GGA-PBE run on NaPSe2 (C2/m) finished: average volume per atom = 28 Å^3/atom
HSE run on VSn2S6, sheet, +2% biaxial strain in its plane finished: net spin moment = 0.1 μ_B/atom
GGA-PBEsol run on Fe2Co3PtNi6 (Pm), -1% biaxial strain in the (010) plane finished: a = 4.939 angstrom, unit-cell parameter b = 3.557 angstrom, c-axis lattice parameter = 7.806 angstrom, density ρ = 10.64 g/cc, mean distance to the closest neighbouring atom = 2.419 angstrom, smallest first-neighbour distance of cobalt = 2.398 angstrom
MACE-MPA-0 (machine-learned potential) run on Bi2ZnGeO6 (R3) finished: minimum optical phonon frequency ω_min at the Γ point (imaginary modes negative) = 83.22 cm⁻¹